Simulation summary

ordered Si<sub>0.5</sub>Sn<sub>0.5</sub> in P6<sub>3</sub>mc by TPSS => calculated bandgap energy 0.4 eV
InGaSbP in Cm by HISS => calculated bandgap energy 0.9 eV
K<sub>4</sub>IBrCl<sub>2</sub>F<sub>4</sub> in Amm2, biaxially strained by -4.5% in the (001) plane, cell otherwise fixed by r2SCAN => calculated bandgap energy 2.1 eV
CaO<sub>2</sub> in Cmcm by r2SCAN => calculated bandgap energy 2.9 eV